DFT results

Crystal	Symmetry	Theory	Remark	Energy of mixing from AuF2 and AuCl2 in the Cmce structure [meV/atom]
Au2Cl3F	C2	r2SCAN+D3(BJ)	doubtful: the cell and its end members may not have kept one structure	-28.29